alpha-Al2O3, substitutional N on the O site, charge +2, spin 1/2, about C1 symmetry, nucleus: O with 4 Al at 1.88 to 2.08 Å, 2.52 Å from the atom with the most spin
functional: HSE
¹⁷O principal hyperfine coupling constant (smallest in magnitude): 0.78 MHz
¹⁷O principal hyperfine coupling constant (middle by magnitude): 0.95 MHz
oxygen-17 hyperfine interaction tensor eigenvalue farthest from zero: -23.1 MHz
core contribution to the ¹⁷O Fermi contact term: 6.30 MHz

HfO2/SiO2 gate stack on Si0.5Ge0.5(001) biaxially strained to Si, Si atom (bonded to 1 O at 1.64 Å and 3 Si at 2.32 to 2.43 Å; 0.6 Å into the Si0.5Ge0.5 from the Si0.5Ge0.5/SiO2 interface at the channel's lower face) in a stack
functional: PBEsol ΔSCF on HSE06 geometries
remark: atoms' shifts narrowly missed their lab check; one small model of the interface; the alloy is an ordered stand-in; the frozen core made Si's shifts 12% too large in test molecules
Si 2p CLS vs. mean BE inside Si0.5Ge0.5: 0.77 eV
initial-state Si 2p binding-energy shift with respect to the average line position in the Si0.5Ge0.5 interior: 0.35 eV
final-state term of ΔEB(Si 2p) relative to the mean line in the Si0.5Ge0.5 interior: 0.42 eV

unsupported 8-cation-layer ZrO2 (110) slab cleaved from the monoclinic P21/c phase, double-sided HCl adsorption, 1 per side per 39 Å² cell
functional: r²SCAN+rVV10
remark: not checked against measurements
surface stress fxx (x along the 5.29 Å cell edge, tensile > 0): -1.36 N/m
tension-positive surface stress at right angles to the cell's 5.29 Å side: 0.38 N/m
abs. shear surface stress (along the 5.29 Å cell axis): 0.10 N/m

methylated amorphous SiO2 with 2.8 Si-CH3/nm² and 1.4 OH/nm² (model of SiOCH), reaction O-H* + AlH3(NMe3) → O-AlH2(NMe3)* + H2 (AlH3(NMe3) = trihydrido(trimethylamine)aluminium), 1.45 nm² surface unit cell
functional: optB88-vdW//r²SCAN+rVV10
remark: not checked against measurements; one patch of a glass that a learned potential made; the slab may have a lower form
reaction energy to the adsorbed products, relative to the separated reactants: -2.18 eV
ΔE_rxn (separated reactants → separated products): -2.11 eV
product desorption energy: 0.07 eV

the gas-phase dissociative electron attachment e⁻ + ZrF4(PH3) → ZrF3(PH3)⁻ + F
functional: PBE0-D3(BJ)//ωB97X-D3(BJ)
remark: not checked against measurements; a ground state's spin is unsure
0 K thermochemical limit for the reaction: 5.94 eV

amorphous WO3 slab with a surface OH density of 4.1 per nm², modeling the native oxide on tungsten, reaction BuPO3H2 → PC4H11O3(H)* (in which the surface's O-H bond parts, with what it took from the surface in brackets; BuPO3H2 = butylphosphonic acid), 10 Pa gas pressure, 1.46 nm² cell
functional: transition-state theory on rev-vdW-DF2//r²SCAN+rVV10
remark: this method missed its lab check on sticking probabilities; no saddle was found; one patch of a glass that a learned potential made; the product can fall back, so it assumes a further step that takes 1 s
log10 of the net rate per site in s⁻¹ at 150 °C, ignoring competing reactions: 2.0
log10 of the net rate per site in s⁻¹ at 250 °C, ignoring competing reactions: -1.6
log10 of the net rate per site in s⁻¹ at 350 °C, ignoring competing reactions: -4.0
log10 of the net rate per site in s⁻¹ at 450 °C, ignoring competing reactions: -5.8

Ge-doped m-Hf0.5Zr0.5O2 (P21/c), 6.25 cat% Ge, in-plane cell vectors of the polar phase's (111) plane scaled by +3% biaxial strain, own orientation of lowest energy, one special quasi-random Hf15Zr15Ge2O64 cell
functional: r²SCAN+rVV10
remark: not checked against measurements
shortest axis of the pseudocubic unit cell: 4.975 Å
middle pseudocubic lattice parameter: 5.171 Å
long-axis lattice parameter of the pseudocubic cell: 5.304 Å

H/Ge(100)-(2×1) at one H per dimer atom, reaction Ge-H* + GeCl4 → Ge-Cl* + GeHCl3, 10 Pa gas pressure, 1.28 nm² cell
functional: transition-state theory on optB88-vdW//r²SCAN+rVV10
remark: r2SCAN+rVV10 missed its lab check on sticking probabilities; with estimated vibrations
log10 of the net rate per site in s⁻¹ at 150 °C, ignoring competing reactions: -6.0
log10 of the net rate per site in s⁻¹ at 250 °C, ignoring competing reactions: -4.7
log10 of the net rate per site in s⁻¹ at 350 °C, ignoring competing reactions: -3.8
log10 of the net rate per site in s⁻¹ at 450 °C, ignoring competing reactions: -3.2